Lu₂CH₂ [P3̄m1, trigonal]
functional: r2SCAN meta-GGA
first-neighbor distance r(Lu–H): 2.22 Å
first-neighbor distance r(Lu–C): 2.42 Å

Ce₆Ni₆P₁₇ [I4̄3m, cubic]
functional: r2SCAN meta-GGA
first-neighbor distance r(Ni–P): 2.19 Å
shortest P–P distance: 2.22 Å
first-neighbor distance r(Ce–P): 2.93 Å

Cs2RbPuCl6 [P21/c]
functional: r2SCAN+rVV10
first-neighbor distance r(Pu–Cl): 2.71 Å
first-neighbor distance r(Rb–Cl): 3.14 Å
first-neighbor distance r(Cs–Cl): 3.44 Å

Cu₃Dy₃Sb₄ [I4̄3d, cubic]
functional: r2SCAN meta-GGA
first-neighbor distance r(Cu–Sb): 2.65 Å
first-neighbor distance r(Dy–Cu): 2.92 Å